Calculated properties

With GFN1-xTB (tight binding), we obtain for ordered Si₀.₅Ge₀.₅ [No. 156] (+1.5% equibiaxial strain in (0001), other strain components zero) an energy relative to the unstrained cell of 5.576 meV/atom and a mean in-plane stress, positive in tension of 2.474 GPa.

Calculations on BaAu₅ [No. 191] with LDA (remark: doubtful: the k-mesh, or the interpolation on it, may be too coarse) yield a density of states within about 0.2 eV of the Fermi level of 0.487 states/eV per atom.

With PW91, we obtain for Cd2Zn3S5 [R3m] (remark: doubtful: it includes the strain energy of another functional's geometry) a formation energy of -0.7 eV per atom.

With LDA, we obtain for LaPd₂As₂ [No. 139] ((001) in-plane biaxial strain of +2%) (remark: without LO-TO splitting) a highest zone-center phonon of 244 cm⁻¹.

With PBE, we obtain for Li2TaNbO6 [R-3] a theoretical band gap of 2.9 eV.

Calculations on I₂O₅ [No. 14] ((010) in-plane biaxial strain of +3%) with vdW-DF-C09 yield a hole mass (harmonic mean over directions) of 4.870 m_e.

Calculations on 6H-ZnS (+1.6% equibiaxial strain in (0001), other strain components zero) with PET-OMat-S (machine-learned potential) yield an energy relative to the unstrained cell of 5.326 meV/atom and a mean in-plane stress, positive in tension of 2.535 GPa.

With r2SCAN, we obtain for B2 FeCo a density of states within about 0.2 eV of the Fermi level of 0.319 states/eV per atom, a mean Fermi velocity of 7.026 10⁵ m/s, a spin polarisation near the Fermi level of -18.74 % and a largest spin moment on one atom of 3.079 μB. When it is measured, the ordered moment is 2.9 μB (for Fe, ordered alloy, neutron diffraction and magnetometer).

With SCAN, we obtain for Ga2PN [Ima2] (C2 order) (remark: doubtful: it includes the strain energy of another functional's geometry) an energy relative to the P-4m2 order of 18.85 meV/atom.

Calculations on Se₃Cl₂ [No. 14] with PET-MAD-S 1.6+D3(BJ) (machine-learned potential) yield a volume of 26 Å³ per atom.

Calculations on MgFeO₂ [No. 47] (+1% equibiaxial strain in (001), other strain components zero) with r2SCAN yield a magnetic moment of 0.0 μB per atom.

Calculations on Ge2CN4 [Aea2] with MACE-MPA-0 (machine-learned potential) yield a formation energy of 0.0 eV per atom.